* KNbS2 (R3m), (11-20) surface: DFT-r2SCAN E$_{surf}$ 0.69 J/m2